Simulation summary

With HSE06-D3(BJ)//r2SCAN+rVV10, we obtain for the reaction Hf(NMe2)4 → HfC8H24N4(H)* (in which the surface's O-H bond parts, with what it took from the surface in brackets; Hf(NMe2)4 = tetrakis(dimethylamido)hafnium) at a full inhibitor layer of imidazole (bound by imidazole + OH* → C3H3N2* + H2O; 3.3 per nm²) on a-HfO₂ with an OH site density of 6.7 sites/nm² (1.19 nm² cell) (remark: not checked against measurements; from a constrained structure, not a true saddle; one patch of a glass that a learned potential made; the true top may be higher) a transition-state energy (relative to the separated reactants) of -1.20 eV.

With transition-state theory on optB88-vdW//r2SCAN+rVV10, we obtain for dicarbonyl(cyclopentadienyl)cobalt adsorbed on a full inhibitor layer of acetic acid (bound by AcOH + OH* → C2H3O2* + H2O; 3.4 per nm²), less one molecule per cell, on a-SiO₂ with an OH site density of 4.1 sites/nm² (1.45 nm² cell) (remark: not checked against measurements; one patch of a glass that a learned potential made; the slab has a lower form; with estimated vibrations) a Arrhenius activation energy of molecular desorption (250 °C) of 0.70 eV, a log10 of the rate constant of molecular desorption in s⁻¹ (150 °C) of 8.8, a log10 of the rate constant of molecular desorption in s⁻¹ (250 °C) of 10.4 and a log10 of the rate constant of molecular desorption in s⁻¹ (350 °C) of 11.5.

Calculations on the reaction WOCl4 → WOCl3* + Cl* at a full inhibitor layer of aniline (bound by aniline → C6H6N* + ½ H2; 2.7 per nm²) on bare W(110) (1.48 nm² cell) with r2SCAN+rVV10 (remark: not checked against measurements; from a constrained structure, not a true saddle; the adsorbed precursor is ionized, so this holds only at about one per cell) yield an activation barrier (from the adsorbed state) of 0.42 eV.

With rev-vdW-DF2//r2SCAN+rVV10, we obtain for tetrakis(dimethylamido)hafnium adsorbed on a full inhibitor layer of pinacolborane (bound by HBpin + H* → BC6H12O2* + H2; 1.7 per nm²), less one molecule per cell, on amorphous Si₃N₄ surface with 4.3 NH₂ nm⁻² and 4.3 NH nm⁻² (1.16 nm² cell) (remark: not checked against measurements; crowded by its periodic images; one patch of a glass that a learned potential made; the slab has a lower form) a molecular adsorption energy (negative if bound) of -0.98 eV.

With optB88-vdW//r2SCAN+rVV10, we obtain for the reaction [C6H6N]* + Ru(dmpd)2 → dmpd* + [C6H6N]Ru(dmpd) (Ru(dmpd)2 = bis(2,4-dimethylpentadienyl)ruthenium) at a full inhibitor layer of aniline (bound by aniline → C6H6N* + ½ H2; 5.4 per nm²) on clean Cu(111) (1.48 nm² cell) (remark: not checked against measurements; a surface atom is drawn up, over an unknown barrier; an inhibitor lifts off the surface, over an unknown barrier; from a constrained structure, not a true saddle) a transition-state energy (relative to the separated reactants) of 2.36 eV and an activation barrier (from the adsorbed state) of 3.03 eV.

Calculations on the reaction O-H* + Ru(EtCp)2 → O-Ru(EtCp)* + EtCpH (Ru(EtCp)2 = bis(ethylcyclopentadienyl)ruthenium) at a full inhibitor layer of aniline (bound by aniline + OH* → C6H6N* + H2O; 4.9 per nm²), less one molecule per cell, on wurtzite-phase ZnO(0001) hydroxylated to a coverage of 5.6 bridge-bonded OH per nm² (1.44 nm² cell) with optB88-vdW//r2SCAN+rVV10 (remark: not checked against measurements; from a constrained structure, not a true saddle; the polar slab has an unscreened field) yield a transition-state energy (relative to the separated reactants) of 4.80 eV, an activation barrier (from the adsorbed state) of 5.69 eV and a shift of the transition-state energy by the inhibitor (inhibited less uninhibited surface, each at its best site) of 4.20 eV.

With r2SCAN+rVV10, we obtain for the reaction Rh(acac)3 → Rh(acac)2* + acac* (Rh(acac)3 = tris(acetylacetonato)rhodium) at a full inhibitor layer of aniline (bound by aniline → C6H6N* + ½ H2; 1.9 per nm²) on clean Ru(0001) (1.57 nm² cell) (remark: not checked against measurements) a transition-state energy (relative to the separated reactants) of 1.21 eV, an activation barrier (from the adsorbed state) of 2.23 eV, a shift of the transition-state energy by the inhibitor (inhibited less uninhibited surface, each at its best site) of 4.67 eV and a reaction energy (from the separated reactants to the adsorbed products) of -0.35 eV.

With r2SCAN+rVV10, we obtain for the reaction Ru(tmm)(CO)3 → Ru(tmm)(CO)2* + CO* (Ru(tmm)(CO)3 = tricarbonyl(trimethylenemethane)ruthenium) at a full inhibitor layer of diethyl sulfide (bound by Et2S → C2H5S* + C2H5*; 2.2 per nm²), less one molecule per cell, on pristine (100) surface of TiN (1.78 nm² cell) (remark: not checked against measurements) a reaction energy (from the separated reactants to the adsorbed products) of -0.97 eV.